{"compound": "Zr₄HfTaMo₂C₈", "space_group": "C2/m, #12", "system": "(001)-plane biaxial strain: +2%", "method": "r2SCAN", "near-Fermi-level density of states (DOS, window half-width ≈ 0.4 eV) [states/eV per atom]": 0.344, "energy relative to the unstrained structure [meV atom⁻¹]": 16.17, "mean in-plane normal stress in the tension-positive convention [GPa]": 10.63}
{"compound": "Hf₂Ti₂SnS₁₀ (hafnium titanium tin sulfide)", "space_group": "C2/m, #12", "system": "(100)-plane biaxial strain: +0.8%", "method": "rev-vdW-DF2", "average volume per atom [A^3/atom]": 21.3}
{"compound": "Mg2RuFeO6", "space_group": "R3", "system": "R3 order with 77% unlike pairs", "method": "PET-OMat-S (machine-learned potential)", "total energy with respect to the R3 configuration with 100% unlike-atom pairs [meV atom⁻¹]": -0.300}
{"compound": "SrIrNi intermetallic", "space_group": "Imma, #74", "system": "[100] axis strained uniaxially by -1.6%", "method": "PBEsol", "average volume per atom [A^3/atom]": 17.3}